Formula, Symmetry, Case, Functional, Remark, Result
a-HfSiO4, -, "reaction Hf-O + H2O → Hf-OH + H-O of one molecule with one Hf-O bond, at one 1.98 Å bond picked as typical, with the attacked Hf bonded to 6 O, and the leaving O to 1 Si and 1 Hf at an angle of 134° to the bond", PBE0-D3(BJ) on r²SCAN+rVV10 geometries, the same calculation in r2SCAN+rVV10 missed its lab check on reaction energies; a learned potential made the glass; other bonds change too; the search is unsure in glasses with a metal; the attacked bond doesn't fully break, "reaction energy (from the free gas and the empty glass, negative if favourable) 0.15 eV"
amorphous In-Zn mixed oxide with a molar In-to-Zn ratio of 1:3, -, "O atom (bonded to 1 In and 3 Zn at 1.93 to 2.11 Å), defect-free, quenched sample 2", LAK on r²SCAN geometries, "such values missed their lab check; a learned potential made the glass; the sign means little, as η is near 1", quadrupole coupling C_Q of ¹⁷O -2.26 MHz
WFCl3⁻ formation by electron attachment to gas-phase WF2Cl3 with loss of a neutral fluorine atom, -, -, r²SCAN-D4//ωB97X-D3(BJ), not checked against measurements, thermochemical threshold energy at 0 K 2.72 eV
amorphous InGaZnO4 (cooled at 3 K/ps), -, "O atom (bonded to 3 In and 1 Ga at 2.05 to 2.45 Å), defect-free, quenched sample 8", r²SCAN with semicore states, such values missed their lab check; a learned potential made the glass, quadrupole coupling C_Q of ¹⁷O 1.82 MHz
unsupported (01-12) slab of corundum-type α-Al2O3 (space group R-3c) containing 8 cation layers, -, "indexed on a 4.8 × 4.8 × 13.0 Å cell, 2×2 cell, bare, doped with 1 Y for Al per 97 Å² cell, dopants in the outermost cation layer", r²SCAN+rVV10, not checked against measurements, mean effective coordination number of Y 4.1; mean bond length of Y 2.160 Å; mean Bader charge of Y 2.21 e; mean change in the bond vectors far from the dopants 0.00 Å
2H-phase WS2 (P63/mmc) with 3.12% Ta-for-W substitution (dopant concentration 5.7×10²⁰ cm⁻³), -, "bulk layered crystal, periodic array of neutral dopants, at the undoped r2SCAN+rVV10 lattice, no spin-orbit coupling", LAK on r²SCAN+rVV10 geometries, not checked against measurements, shift of the valence band edge on doping (aligned at the host's cores) 0.071 eV; spectral weight kept by the valence band edge 97 %; share of the valence band edge on Ta 2.7 %; shift of the conduction band edge on doping (aligned at the host's cores) 0.030 eV; spectral weight kept by the conduction band edge 98 %; share of the conduction band edge on Ta 0.4 %
reaction Ru(PhEt)(chd)* → Ru(cyclo[CH2CHCHCHCHCH])(PhEt)* + H* on Ru(0001), -, "PhEt: ethylbenzene, chd: 1,3-cyclohexadiene", harmonic transition-state theory on RPBE//rev-vdW-DF2, "the reactant is unbound in this method, so this means little", log10 of the forward rate constant in s⁻¹ (200 °C) 8.8; log10 of the forward rate constant in s⁻¹ (300 °C) 9.6; log10 of the forward rate constant in s⁻¹ (400 °C) 10.2
gaseous SnMe3(NMe2)⁺, -, "doublet, cation of: (dimethylamido)trimethyltin", ωB97X-D3(BJ), -, Hirshfeld charge on the Sn atom 0.63 e; Hirshfeld charge on each methyl ligand -0.03 e; Hirshfeld charge on the dimethylamido ligand 0.44 e; Hirshfeld spin population on the Sn atom 0.02; Hirshfeld spin population on each methyl ligand 0.01; Hirshfeld spin population on the dimethylamido ligand 0.96
gaseous AlO(OH), -, name: hydroxooxoaluminium, ωB97X-D3(BJ), -, harmonic wavenumber (mode 1 of 6 in ascending order) 214 cm-1; harmonic wavenumber (mode 2 of 6 in ascending order) 227 cm-1; harmonic wavenumber (mode 3 of 6 in ascending order) 463 cm-1; harmonic wavenumber (mode 4 of 6 in ascending order) 790 cm-1; harmonic wavenumber (mode 5 of 6 in ascending order) 1201 cm-1; harmonic wavenumber (mode 6 of 6 in ascending order) 3998 cm-1
clean Mo(110) surface, -, "reaction MoCl5 → MoCl4* + Cl* at a full inhibitor layer of trimethoxy(propyl)silane (bound by Si(nPr)(OMe)3 → SiC5H13O2* + CH2O* + ½ H2; 2.0 per nm²), less one molecule per cell,, 1.54 nm² cell, gas at 10 Pa", transition-state theory on optB88-vdW//r²SCAN+rVV10, not checked against measurements; its electronic state is in doubt; with estimated vibrations, log10 of the rate constant of the reaction from the adsorbed state in s⁻¹ (400 °C) 10.2
the gas-phase dissociative ionization e⁻ + HfCl2(OH)2 → HfCl(OH)2 + Cl⁺ + 2 e⁻, -, -, r²SCAN-D4//ωB97X-D3(BJ), not checked against measurements, thermochemical threshold energy at 0 K 18.34 eV
amorphous HfO2 bearing 6.7 OH groups per square nanometer, -, "Cl atom (bonded to Si, and to Hf of the surface) of intact adsorbed SiMe3Cl, coverage 0.84 per nm²", r²SCAN ΔSCF on r²SCAN+rVV10 geometries, "not checked against measurements; one small patch, and a learned potential made the glass", core-level Cl 2p3/2 binding-energy shift (relative to Cl bonded to Si in gaseous SiMe3Cl) -0.66 eV; initial-state part of the Cl 2p3/2 shift (relative to Cl bonded to Si in gaseous SiMe3Cl) 0.68 eV; final-state (screening) part of the Cl 2p3/2 shift (relative to Cl bonded to Si in gaseous SiMe3Cl) -1.34 eV
amorphous Al2O3 surface bearing 7.2 OH groups per nm², -, "reaction O-H* + Hf(NMe2)4 → O-Hf(NMe2)3* + HNMe2 (Hf(NMe2)4 = tetrakis(dimethylamido)hafnium) at a full inhibitor layer of bis(dimethylamino)dimethylsilane (bound by SiMe2(NMe2)2 + H* → SiC4H12N* + C2H7N; 1.8 per nm²), less one molecule per cell,, 1.11 nm² cell, gas at 10 Pa", transition-state theory on ωB97M-V//r²SCAN+rVV10, not checked against measurements; crowded by its periodic images; one patch of a glass that a learned potential made; the slab has a lower form; with estimated vibrations, log10 of the rate constant of the reaction from the adsorbed state in s⁻¹ (250 °C) 13.0
amorphous In-Zn oxide (In:Zn = 1:5), -, "Zn atom (bonded to 3 O; to 4 O without the defect; 2.40 Å from the defect) at interstitial H (charge -1; as a hydroxyl; nearest metals Zn at 2.4 Å, Zn at 2.5 Å, Zn at 2.5 Å, Zn at 2.6 Å and Zn at 2.7 Å)", r²SCAN, "not checked against measurements; a learned potential made the glass; metals trap two of the electrons, and in HSE06 such forms are almost never as stable as charge +1; includes a lasting rearrangement of the glass; without the cell's charged background, about 0.2 eV higher per unit of positive charge; with the core hole its sign may differ", initial-state Zn 1s binding-energy shift (relative to its element's mean in the defect-free film) 1.06 eV; initial-state Zn 1s binding-energy shift (relative to the same atom without the defect) 1.35 eV
fluorite-type nickel disilicide, -, Ir on the Ni site, RPBE, not checked against measurements, relaxation volume 5.4 Å³; slope of the formation energy with tensile biaxial strain in the (001) plane -27 meV/%; slope of the formation energy with tensile strain under uniaxial stress along [100] -8 meV/%
chlorine–tin neutral-atom pair in isolation, -, "lowest electronic state found, classical scattering by the repulsive part of the potential, by centre-of-mass energy", scalar-relativistic Hartree-Fock, not checked against measurements, momentum-transfer cross section (at 100 eV) 4.41 Å²; momentum-transfer cross section (at 300 eV) 2.59 Å²; momentum-transfer cross section (at 1000 eV) 1.35 Å²; momentum-transfer cross section (at 3000 eV) 0.655 Å²
aqueous cleavage of the Si-O bond of SiF3-OAs(OH)2 (a cluster model of arsenic-doped oxide) by water, -, "3 further explicit waters, in pure water, associative path", LC-ωPBE-D3(BJ)/SMD//B3LYP-D4, this method missed its lab check, "Gibbs energy barrier at 25 °C (largest rise from the reactants or any minimum reached first) 27.9 kJ/mol; log10 of the Eyring rate per bond in s⁻¹ (25 °C, in pure water) 7.9"
gaseous GeMe(NH2)3⁺, -, "doublet, cation of: triamino(methyl)germane", ωB97X-D3(BJ), -, Hirshfeld charge on the Ge atom 0.61 e; Hirshfeld charge on the methyl ligand 0.07 e; least positive Hirshfeld charge on one amido ligand -0.01 e; most positive Hirshfeld charge on one amido ligand 0.17 e; Hirshfeld spin population on the Ge atom 0.01; Hirshfeld spin population on the methyl ligand 0.00
A15 Mo3Ge, Pm-3n, r2SCAN structure, r²SCAN + SOC, -, mean Fermi velocity 6.37 ×10⁵ m/s
Pbcn-phase HfO2 with Ti substituting 6.25% of the cations, -, "clamped to the polar phase's (111) plane at +1% biaxial strain, in its own lowest orientation, one quasi-random Hf30Ti2O64 cell", r²SCAN+rVV10, not checked against measurements, energy relative to the polar Pca21 film 52.9 meV per formula unit
the gas-phase reaction PtCl2(tmeda) → PtCl(tmeda) + Cl, -, tmeda: tetramethylethylenediamine, a collision-limit estimate on ωB97M-V//PBE0-D3(BJ), not checked against measurements, log10 of an upper bound on the high-pressure rate constant in s⁻¹ (200 °C) -25.0; log10 of an upper bound on the high-pressure rate constant in s⁻¹ (300 °C) -17.5; log10 of an upper bound on the high-pressure rate constant in s⁻¹ (400 °C) -12.3
a-In–Ga–Zn–O with cation ratio In:Ga:Zn = 3:1:2, -, "O atom (bonded to 1 In, 1 Ga and 1 Zn at 1.82 to 2.26 Å), defect-free, quenched sample 2", r²SCAN with semicore states, such values missed their lab check; a learned potential made the glass, quadrupole coupling C_Q of ¹⁷O 3.97 MHz
BaTiO3 ilmenite, -, "stress-free, space group R-3", r²SCAN+rVV10, not checked against measurements; the ilmenite-type cell's phonons weren't tested, mean bond length of Ba 2.724 Å; effective coordination number of Ba 7.2; mean bond length of Ti 1.967 Å; effective coordination number of Ti 5.7
GeAsSe, Pnna, Sb on Se's site, HSE06, not checked against measurements, transition level above valence band (+1/0) 0.71 eV; transition level below conduction band (+1/0) 1.60 eV; transition level above valence band (0/-1) 1.43 eV; transition level below conduction band (0/-1) 0.88 eV
bare Pt(111), -, "tricarbonyl(trimethylenemethane)ruthenium adsorbed on a full inhibitor layer of (dimethylamino)trimethylsilane (bound by SiMe3(NMe2) → SiC5H14N* + ½ H2; 1.8 per nm²), 1.67 nm² cell, gas at 10 Pa", transition-state theory on optB88-vdW//r²SCAN+rVV10, not checked against measurements; it binds more strongly between the inhibitors; rates may be too high at low temperature; with estimated vibrations, "log10 of the equilibrium fractional coverage by the intact molecule, ignoring reactions (250 °C) -8.2"
an O vacancy with added 2 F near the interface of amorphous Al2O3 on amorphous In3GaZn2O8, -, 0.4 Å into the amorphous Al2O3 from interface 1, r²SCAN, one site in one model; a lower structure may be missing; not checked against measurements, binding energy (positive if bound) relative to 2 free F atoms (Fermi level at the VBM of amorphous In3GaZn2O8) 5.85 eV; binding energy (positive if bound) relative to 2 free F atoms (Fermi level at mid-gap of amorphous In3GaZn2O8) 7.03 eV; binding energy (positive if bound) relative to 2 free F atoms (Fermi level at the CBM of amorphous In3GaZn2O8) 8.21 eV
amorphous In-Ga oxide (In:Ga = 1:5), -, "O atom (neighbours Ga at 1.87 Å (which has 4 O), Ga at 1.87 Å (5 O), Ga at 1.99 Å (4 O); 2.54 Å from the defect) at interstitial H (charge -1; as H on metal; nearest metals Ga at 1.6 Å, In at 2.5 Å, Ga at 3.0 Å, Ga at 3.2 Å and Ga at 3.5 Å)", r²SCAN, "not checked against measurements; a learned potential made the glass; usually not the lowest form at this charge; without the cell's charged background, about 0.2 eV higher per unit of positive charge; with the core hole its sign may differ", initial-state O 1s binding-energy shift (relative to its element's mean in the defect-free film) -0.49 eV; initial-state O 1s binding-energy shift (relative to the same atom without the defect) -0.70 eV
Magnéli phase V5O9, P-1, -, rev-vdW-DF2, open d shells are described poorly without a U, "highest phonon frequency, without LO-TO splitting 637 cm-1; zero-point energy 0.066 eV/atom; vibrational entropy at 298 K per mole of formula units 238.8 J/(mol K)"
regular Si-N bond near the interface of nitrided SiO2 on Si(001), -, "1.5 Å into the amorphous SiO2 from interface 1, total charge 0, reaction: Si-N + H2 → Si-H + H-N", r²SCAN+rVV10, one path at one site in one model; may include a change elsewhere in the stack; the reactants have a lower arrangement; not checked against measurements, energy of the initial state relative to the neutral site alone and H2 in the gas 0.31 eV
cubic cobalt disilicide (CoSi2), Fm-3m, "fluorite-type structure, under a constant hydrostatic tension of 2 GPa, in tension along [100], other stresses relaxed, stress and strain counted from the hydrostatic state", r²SCAN, "run without spin, though a magnetic state lies lower at the highest stress; past the first instability in r2SCAN", true tensile stress (at 15% tensile strain) 15.0 GPa; true tensile stress (at 17.5% tensile strain) 16.8 GPa; true tensile stress (at 20% tensile strain) 19.0 GPa; true tensile stress (at 22.5% tensile strain) 21.8 GPa; true tensile stress (at 25% tensile strain) 24.5 GPa; true tensile stress (at 27.5% tensile strain) 27.0 GPa
"initially bare Al(110), after adsorbing 1.1 Br per nm²", -, "reaction 1/2 Br2(g) → Br(surface), 0.90 nm² cell", rev-vdW-DF2//r²SCAN+rVV10, r2SCAN+rVV10 missed its lab check, mean reaction energy (from zero up to this coverage) -2.03 eV
ferroelectric lithium niobate, R3c, La on the Li site, DD-RSH-CAM, the carriers may be the host's own; a charge may not be stable; a further charge may be stable, highest stable charge 3 e